Simulation summary

[r2SCAN+rVV10] Hf₃PdPt₂Sn₃ in P3m1, No. 156: volume per atom = 21.0 Å³/atom
[HSE06 hybrid DFT] gamma-MnO₂ in C2/m, No. 12: calculated E_g = 2.39 eV [measured: MnO2 (phase not stated): band gap = 0.25 eV]
[DFT (PBEsol)] LiLa2Cu2 in P4/mbm: volume per atom = 23.3 Å³/atom
[r2SCAN meta-GGA] TaOsSb in Pnma, No. 62: volumetric mass density = 14.94 g/cc, formation energy ΔE_cp relative to the most competing phases = 553 meV per atom, atomization energy per atom = 5.94 eV atom⁻¹, Fermi-level density of states = 0.30 per eV per atom